According to LDA, Sr3ZrHfTiO9 (Amm2) (remark: doubtful: the cell and its end members may not have kept one structure) has an energy of mixing from Sr3ZrTi2O9 and Sr3ZrHf2O9 in the Cmmm structure of -1.831 meV/atom.